DFT results

We ran TM on BaAgGaGe₂ (space group I4̄m2, No. 119) and found that its computed energy gap is 0.00 eV. We ran HSE06 on a film, in (101̄0) orientation, of Hf₂Si (thickness of about 12 Å, with substitution of the outermost Hf by Ti) and found that its computed energy gap is 0.00 eV. When a (100)-oriented surface of Ba₈La (space group I4/mmm, No. 139) (6.3-Å-thick slab) is calculated with HSE06, the computed energy gap is 0.00 eV. When the (11-20) surface of In2Ga2AsSb3 (space group P3m1) (6.6 Å film) is calculated with HSE06, the computed energy gap is 1.11 eV. We ran HSE06 on a film, in (101̄0) orientation, of Ti₃Nb₃GeSi₂ (thickness t ≈ 12 Å (ordered-cell indices), Pb substitution at the outermost Si sites) and found that its computed energy gap is 0.00 eV. When a (001)-oriented surface of Sr₂Ga₃ (space group Cmcm, No. 63) (4.3-Å-thick slab) is calculated with r2SCAN, the computed energy gap is 0.00 eV. We ran PBEsol on a (110)-oriented surface of Sr₄Mg₅La (space group P4/mmm, No. 123) (5.7-Å-thick slab) and found that its computed energy gap is 0.00 eV. When NaZnHgGaO₄ (space group I4̄, No. 82) is calculated with r2SCAN, the computed energy gap is 0.93 eV. We ran HISS+SOC on hexagonal InGaO₃ and found that its computed energy gap is 4.38 eV. Experimentally, InGaO3 (β-Ga2O3 type, C2/m) has a band gap of 3.3 eV (approximate). When a (010)-oriented surface of MgY₃Ir₃Zn₂ (space group Amm2, No. 38) (18.3-Å-thick slab) is calculated with HSE06, the computed energy gap is 0.00 eV. When a (100)-oriented surface of Cu₅In (space group Cmmm, No. 65) (5.7-Å-thick slab) is calculated with r²SCAN+SOC, the computed energy gap is 0.00 eV. When ordered Si₂Se₀.₇₅S₀.₂₅ (space group Cm, No. 8) is calculated with rev-vdW-DF2 (remark: doubtful: it relaxed to a cell whose proportions differ from the given one's by over 8%), the computed energy gap is 0.00 eV. We ran PBEsol on the (100) surface of Mg2Pd3As2 (space group C2/m) (9.5 Å film) and found that its computed energy gap is 0.00 eV. We ran optB88-vdW on Hf₃Se₄Te₂ (space group C2/m, No. 12) (remark: doubtful: the gap is so narrow that the bands may be crossed or inverted) and found that its computed energy gap is 0.09 eV. We ran r²SCAN+SOC on TiZnBi (space group I4/mmm) and found that its computed energy gap is 0.00 eV. When the (001) surface of TiPd4 (space group I4/m) (5.8 Å film) is calculated with r2SCAN, the computed energy gap is 0.00 eV. We ran DSH on LuSeH (space group P6̄m2, No. 187) and found that its computed energy gap is 2.41 eV. When a (010)-oriented surface of LaRu₂B₂ (space group Fddd, No. 70) (9.1-Å-thick slab) is calculated with vdW-DF2, the computed energy gap is 0.00 eV. When Ni3AuPb6 (space group C2/m) is calculated with HSEsol, the computed energy gap is 0.00 eV. We ran r²SCAN+rVV10 on a (100)-oriented surface of NbW₂ (space group Cmmm, No. 65) (8.0-Å-thick slab) and found that its computed energy gap is 0.00 eV. We ran PBEsol+DMFT on a (001) film of Ta4Mo (about 8 Å thick ({100} on the underlying cubic axes)) and found that its computed energy gap is 0.00 eV. We ran HSE06 on a (110)-oriented surface of TaRuFeAl (space group F4̄3m, No. 216) (4.2-Å-thick slab) and found that its computed energy gap is 0.00 eV. When SiO₂ (space group P6₃22, No. 182) is calculated with HSE06, the computed energy gap is 7.32 eV. In the lab, SiO2 (amorphous) shows a band gap of 8.8 eV (photoconductivity threshold taken as the gap). When a (100)-oriented surface of BaMgCu (space group P4/nmm, No. 129) (4.3-Å-thick slab) is calculated with LDA, the computed energy gap is 0.00 eV.